HSE06 on r2SCAN geometries gives an O atom (bonded to 2 In and 1 Ga; 3.81 Å from the defect) at an O vacancy holding two H (charge +2; as one H on metal and a hydroxyl; the missing O was bonded to 2 In, 1 Ga and 1 Zn; nearest metals Ga at 1.7 Å, Zn at 2.0 Å, In at 2.6 Å, In at 2.9 Å and Ga at 3.1 Å) in InGaZnO₄ (amorphous, low density, 5.53 g/cm³) (remark: such values missed their lab check; a learned potential made the glass) a ¹⁷O quadrupolar coupling constant C_Q of 5.10 MHz.